compound, space group, system, method, remark, result
B7InP8, "Pmm2, no. 25", at 3 GPa, PBE+D3(BJ), -, DOS near E_F (about ±0.4 eV) 0.097 states/eV per atom
Mo2NbS8W, "P-6m2, no. 187", at 1.5 GPa, PBE+D3(BJ), -, DOS near E_F (about ±0.4 eV) 0.187 states/eV per atom
B5InN4P2, "P3m1, no. 156", -, PBE+D3(BJ), -, DOS near E_F (about ±0.4 eV) 0.261 states/eV per atom
WHf3Se2Te6, P3m1, on the lattice of WMo3Se2Te6, DFT (LDA), -, DOS near E_F (about ±0.4 eV) 0.658 states/eV per atom
C4Ge2Si3Sn3, "Cm, no. 8", -, DFT-PBE, -, DOS near E_F (about ±0.4 eV) 0.127 states/eV per atom
CN2Ta3, "Amm2, no. 38", +1.5% strain applied along the [010] axis, rev-vdW-DF2, -, DOS near E_F (about ±0.4 eV) 0.232 states/eV per atom
SbGa4AlN6, P3m1, -, DFT (LDA), doubtful, DOS near E_F (about ±0.4 eV) 0.223 states/eV per atom
Fe3GeMn6Si2, "P-3m1, no. 164", (0001) plane strained biaxially by -0.75%, DFT-PBEsol, -, DOS near E_F (about ±0.4 eV) 0.979 states/eV per atom; spin polarisation in the vicinity of the Fermi level 11.00 %; maximum local spin moment 2.029 Bohr magnetons; E_strained − E_unstrained 2.177 meV per atom; half-trace of the in-plane stress tensor (compression negative) -4.312 GPa
Co8SiGe3, P-6m2, -, WC, -, DOS near E_F (about ±0.4 eV) 1.261 states/eV per atom
NbS8TaW2, "Cmmm, no. 65", shear strain of +4.5% between the [001] and [100] directions, DFT-PBE, -, DOS near E_F (about ±0.4 eV) 0.433 states/eV per atom
AlMg2Mn3Se8, "R-3m, no. 166", -, vdW-DF-cx, -, DOS near E_F (about ±0.4 eV) 0.382 states/eV per atom; spin polarisation in the vicinity of the Fermi level 59.50 %; maximum local spin moment 3.750 Bohr magnetons
Co7Fe8Ni, "P4/mmm, no. 123", (001) plane strained biaxially by -3%, r2SCAN+rVV10, -, DOS near E_F (about ±0.4 eV) 0.487 states/eV per atom; spin polarisation in the vicinity of the Fermi level -49.85 %; maximum local spin moment 3.043 Bohr magnetons